Within DFT-PBE, MgZn<sub>3</sub>Cd<sub>2</sub>O<sub>6</sub> [#8] (+2% isotropic strain within the (100) plane) is found to have a volume of 14.0 Å³/atom. InGaAlP<sub>3</sub> [#156] was studied in GW (G₀W₀@LDA), where its calculated smallest direct gap equals 1.820 eV.